First-principles data

DFT-r2SCAN run on amorphous InGaZnO4, O atom (bonded to 1 In, 1 Ga and 2 Zn; 2.80 Å from the defect) at interstitial H (charge -1; as a hydroxyl; nearest metals Ga at 2.3 Å, Ga at 2.4 Å, Ga at 2.7 Å, Zn at 2.7 Å and Zn at 2.7 Å) (remark: not checked against measurements; a learned potential made the glass; the structure isn't a minimum in HSE06; it may ionize in a larger cell; metals trap two of the electrons, and in HSE06 such forms are almost never as stable as charge +1; includes a lasting rearrangement of the glass; without the cell's charged background, about 0.2 eV higher per unit of positive charge; with the core hole its sign may differ) finished: O 1s binding energy shift in the initial-state approximation, relative to the O mean in the pristine film = 0.50 eV, initial-state O 1s core-level binding energy shift relative to the same atom in the defect-free structure = 0.36 eV